First-principles data

| crystal | symmetry | case | theory | remark | result |
|---|---|---|---|---|---|
| ScRuGe | #189 | r2SCAN structure | r²SCAN + Boltzmann transport with a constant mean free path | not checked against measurements | transverse orbital magnetoresistance Δρ/ρ (averaged over three axes, with field times mean free path at 100 T nm) 0.82 %; transverse orbital magnetoresistance Δρ/ρ (averaged over three axes, with field times mean free path at 1000 T nm) 40 %; longitudinal orbital magnetoresistance Δρ/ρ (averaged over three axes, with field times mean free path at 100 T nm) 0.52 %; longitudinal orbital magnetoresistance Δρ/ρ (averaged over three axes, with field times mean free path at 1000 T nm) 21 % |
| Mo | #229 | step edge parallel to [01-1] (vicinal tilt toward (111)) between (211) terraces, unreconstructed, one layer high, from the vicinal (322) surface with terraces 9.0 Å wide, mean over the Mo atoms with 8 neighbours within 3.25 Å | DFT-PBEsol | - | outward displacement from the bulk site (normal to the vicinal surface) -0.17 Å; mean change in its bond lengths from the bulk -3.1 %; centre of its occupied d states (relative to the Fermi level) -2.22 eV |
| SiFCH3* → CH3* + SiF* on Co/Si-terminated CoSi(100) | - | - | rev-vdW-DF2 | not checked against measurements | reaction energy (each species adsorbed separately) 0.37 eV |
| Cl-for-Ni substitution at the Σ5 (310)[001] symmetric tilt grain boundary in NiAl of CsCl type | - | one solute atom per 0.78 nm² | RPBE | not checked against measurements; the solute relaxes over 1 Å off that site | segregation energy from a substitutional site in bulk NiAl (negative if bound) (most stable site) -1.64 eV |
| MgSiO3 in the amorphous state | - | reaction Si-O + H2O → Si-OH + H-O of one molecule with one Si-O bond, at one 1.71 Å bond picked for a low product, with the attacked Si bonded to 4 O, and the leaving O to 2 Si and 1 Mg at angles of 112° and 112° to the bond | r²SCAN+rVV10 | barely checked against measurements; a learned potential made the glass; other bonds change too; probably about 0.2 eV too low, to judge by coupled cluster on molecules; the search is unsure in glasses with a metal; counted from a lower form of the glass | transition-state energy (relative to the free gas and the empty glass) 1.94 eV |
| Li and Hf co-doped wurtzite GaN (2.08% and 4.17% of cation sites, respectively) | - | stress-free, one quasi-random Ga45Hf2LiN48 cell, single domain | DFT-PBEsol | not checked against measurements | piezoelectric constant e33 0.88 C/m²; piezoelectric constant e31 -0.44 C/m²; piezoelectric constant e15 -0.28 C/m²; piezoelectric constant e31,f of a clamped film -0.69 C/m² |
| bare Ru(0001) | - | surface Ru atom (bonded to 9 Ru, and to N and C of the adsorbate; 0.1 Å below the adsorbate-free surface's top heavy atom; one of 2 alike) beside intact adsorbed 1,3-dimethylimidazol-2-ylidene, coverage 0.99 per nm² | PBEsol ΔSCF on r²SCAN+rVV10 geometries | its lab check passed, but had no case like this | core-level Ru 3d5/2 binding energy (from the Fermi level, calibrated to one measured line) 279.96 eV; core-level Ru 3d5/2 binding-energy shift (relative to the substrate's own line) -0.04 eV |
| anatase TiO2 with 1 Dy for Ti and 1 Ta for Ti in 8 formula units | - | lowest arrangement found, stress-free, space group P1, the ideal anatase cell's axes a ≤ b | r²SCAN+rVV10 | not checked against measurements; functionals disagree on whether it's polar; includes local shifts around the defects | mean polar displacement of Ti along a 0.005 Å; mean polar displacement of Ti along b 0.016 Å; mean polar displacement of Ti along c 0.059 Å |
| gaseous MgClI | - | name: chloroiodomagnesium | ωB97X-D3(BJ) | - | harmonic wavenumber (mode 1 of 4 in ascending order) 97 cm-1; harmonic wavenumber (mode 2 of 4 in ascending order) 97 cm-1; harmonic wavenumber (mode 3 of 4 in ascending order) 230 cm-1; harmonic wavenumber (mode 4 of 4 in ascending order) 576 cm-1 |
| IrAl | Pm-3m | randomly placed Al vacancies, 11.8 per 100 lattice sites, or 24% of the Al sites, atoms at rest, averaged over directions | PBEsol + Kubo-Greenwood | not checked against measurements; spin-orbit coupling, which is left out, would probably raise it | residual resistivity 41.1 μΩ cm; residual resistivity per defect concentration 3.5 μΩ cm per % of sites |
| Mg and Ti co-doped wurtzite GaN (4.17% and 4.17% of cation sites, respectively) | - | stress-free, one quasi-random Ga44Mg2Ti2N48 cell | DFT-r2SCAN | not checked against measurements | longitudinal sound speed along c at open circuit 8.03 km/s |
| corundum (Al2O3) | - | C replacing O (CO), charge +4, C relaxed off the site, like an interstitial beside a vacancy, no free-carrier scattering, averaged over directions | r²SCAN + T-matrix and Boltzmann transport | this method missed its lab check on dopants that give free carriers; the defect's scattering is probably a little low | threshold defect concentration (lowering the lattice thermal conductivity at 300 K by 10%) 1.6e+19 cm⁻³; threshold defect concentration (lowering the lattice thermal conductivity at 300 K by 50%) 2.4e+20 cm⁻³ |
| Si-I | - | N-vacancy complex (VSi–NSi), in its lowest form at each charge | DFT-HSE06 | the spin is unsure; it may have changed its form | change in formation energy at -2% biaxial strain in the (001) plane in the most favourable orientation (charge -1, Fermi level at the valence band top) -1007 meV; change in formation energy at -1% strain under uniaxial stress along [110] in the most favourable orientation (charge -1, Fermi level at the valence band top) -422 meV |
| 3C-SiC | #216 | Cu replacing C (CuC), charge +3, Cu relaxed off the site, like an interstitial beside a vacancy | DFT-HSE06 | from a small supercell, whose images affect the defect strongly | distance from Cu to C (the 3 nearest C among the neighbors of Cu and of its starting site) 2.12 Å; stretching force constant between Cu and C (the 3 nearest C among the neighbors of Cu and of its starting site) 4.1 eV/Å²; distance from Cu to Si (the 3 nearest Si among the neighbors of Cu and of its starting site) 2.19 Å; stretching force constant between Cu and Si (the 3 nearest Si among the neighbors of Cu and of its starting site) 8.6 eV/Å²; distance from Cu to Si (the 4th nearest Si among the neighbors of Cu and of its starting site) 3.40 Å; stretching force constant between Cu and Si (the 4th nearest Si among the neighbors of Cu and of its starting site) -0.6 eV/Å² |
| gaseous MoO2Cl(OMe)⁺ | - | doublet, cation of: chloro(methoxo)dioxomolybdenum | ωB97X-D3(BJ) | - | Hirshfeld charge on the Mo atom 1.05 e; least positive Hirshfeld charge on one lone O on the central Mo -0.23 e; most positive Hirshfeld charge on one lone O on the central Mo -0.22 e; Hirshfeld charge on the Cl atom -0.03 e; Hirshfeld charge on the methoxo ligand 0.43 e; Hirshfeld spin population on the Mo atom -0.02 |
| amorphous InGaZnO4 (cooled at 270 K/ps) | - | In atom (bonded to 5 O at 2.08 to 2.25 Å), defect-free, quenched sample 5 | LAK on r²SCAN geometries | such values missed their lab check, which had only other elements; a learned potential made the glass | quadrupole coupling C_Q of ¹¹⁵In 243 MHz |
| addition reaction Rh(acac)(g) + CH4(g) → RhH(acac)(CH3)(g) | - | acac: acetylacetonate | ωB97M-V//ωB97X-D3(BJ) | - | Eckart tunneling factor at the highest transition state (100 °C, singlet path) 1; Eckart tunneling factor at the highest transition state (200 °C, singlet path) 1; Eckart tunneling factor at the highest transition state (300 °C, singlet path) 1; Eckart tunneling factor at the highest transition state (400 °C, singlet path) 1 |
| NH adsorbed on the Si-terminated CoSi2(111) surface precovered with 16.1 Si atoms/nm² | - | 1.12 nm² cell | rev-vdW-DF2 | - | shortest bond from adsorbate N to surface Si 1.70 Å; N-H bond length within the adsorbate 1.02 Å |
| amorphous In-Ga-Zn oxide (In:Ga:Zn = 2:1:1) | - | O atom (neighbours Ga at 1.83 Å (which has 4 O), Zn at 2.01 Å (4 O), In at 2.16 Å (6 O), In at 2.51 Å (6 O); 3.5 Å from the defect) at an O vacancy holding one H (charge -1; as H on metal; the missing O was bonded to 3 In and 1 Zn; nearest metals In at 2.0 Å, In at 2.1 Å, Zn at 2.3 Å, In at 2.5 Å and Zn at 3.3 Å) | DFT-r2SCAN | not checked against measurements; a learned potential made the glass; it may ionize in a larger cell; metals trap two of the electrons, and in HSE06 such forms are almost never as stable as charge +1; includes a lasting rearrangement of the glass; without the cell's charged background, about 0.2 eV higher per unit of positive charge; with the core hole its sign may differ | initial-state O 1s binding-energy shift (relative to its element's mean in the defect-free film) 0.20 eV; initial-state O 1s binding-energy shift (relative to the same atom without the defect) -0.53 eV |
| isolated Cu adatom on Pt(111) | - | - | RPBE | the same calculation in r2SCAN+rVV10 missed its lab check on barriers | hopping diffusion barrier in the easiest direction 0.165 eV |
| amorphous SiO2 surface bearing 4.1 OH per square nanometer | - | etch step (*O)Si(OH)3 + HCOOH(g) → *OH + Si(OCHO)(OH)3(g) (HCOOH breaking the last Si-O back bond; once the site has reacted with 2 H2O), at the Si that starts bonded to O at 1.61, O at 1.61, O at 1.63 and O at 1.65 Å, whose 1.63 Å bond breaks, 1.45 nm² cell | HSE06-D3(BJ)//r²SCAN+rVV10 with a CCSD(T) cluster correction | not checked against measurements; one patch of a glass that a learned potential made; one site of one small amorphous model; the surface is metastable, as it has a lower form | adsorption energy before reaction (negative if bound) -0.93 eV; reaction energy (from the separated reactants to the separated products) 0.85 eV; reaction energy (from the separated reactants to the adsorbed products, before desorption) -0.42 eV; desorption energy of the gaseous product 1.27 eV |
| gas-phase reaction Pt(MeCp)(CH3)3 → Pt(CH3)2 + cyclo[C(CH3)CH(CH3)CHCHCH] | - | - | RPBE//PBE0-D3(BJ) | the same calculation in ωB97M-V missed its lab check on main-group barriers | activation enthalpy at 298 K (one step) 175.6 kJ/mol |
| AlI3 on Cu(111) | - | - | rev-vdW-DF2 | this method missed its lab check | adsorption energy (negative if bound) -2.37 eV; formation energy (against Al(s), HI(g) and H2(g)) -5.08 eV |
| wurtzite AlN with Yb on 33.3% of the cation sites | - | stress-free, one quasi-random Al32Yb16N48 cell, single domain | DFT-PBEsol | not checked against measurements | piezoelectric constant e33 2.27 C/m²; piezoelectric constant e31 -0.77 C/m²; piezoelectric constant e15 -0.34 C/m²; piezoelectric constant e31,f of a clamped film -2.13 C/m² |